Simulation summary

| Compound | Space group | Theory | Volume [Å^3/atom] |
|---|---|---|---|
| Cs2HfSe3 | Cmcm | AM05 | 37.1 |